Simulation summary

Si (silicon), Si_i–Sb_Si center, charge 0, spin 1/2, about Cs symmetry, nucleus: Si with 4 Si at 2.29 to 2.44 Å, part of the defect, 3.05 Å from the atom with the most spin by DD-PBE0 on HSE06 geometries -> Voronoi spin population of the atom 0.056 electrons